DFT results

| compound | symmetry | case | theory | density of states within about 0.4 eV of the Fermi energy [states/eV per atom] |
|---|---|---|---|---|
| K2Mg5Sn3 | I4/mmm | - | vdW-DF2 | 0.311 |
| SiC | P63/mmc | neutral C vacancy, 48-atom cell | GFN1-xTB (tight binding) | 0.113 |
| C₅Hf₂Ta₃ | C2/m, #12 | neutral H interstitial, 30-atom cell | r2SCAN meta-GGA | 0.227 |
| CN₂NbW₂ | P6̄m2, #187 | neutral W-site vacancy, 24-atom cell | r2SCAN meta-GGA | 0.213 |